DFT results

[DFT (r2SCAN)] cubic TaRuRhGa (F4̄3m, no. 216), using the ZrRuRhGa cell parameters: min. optical phonon freq. at Γ (imag. as negative) = 131.7 cm^-1